Calculated properties

PdPtNi2GeSi (space group P4mm), -1.6% uniaxial strain along [110] | DFT-HSE06 | computed bandgap: 0.00 eV